compound & space group & case & functional & result \\
\hline
niobium boride (NbB12) & Fm-3m, No. 225 & - & PET-OMat-S (machine-learned potential) & E_f 0.0 eV atom⁻¹ \\
ruthenium zinc silicide (Ru3ZnSi2) & P4/mmm, No. 123 & at p = 6 GPa & r2SCAN & atomic volume 12 Å3/atom \\